TASK gives rhombohedral VAuS<sub>2</sub> (space group #166) a calculated bandgap of 0.0 eV.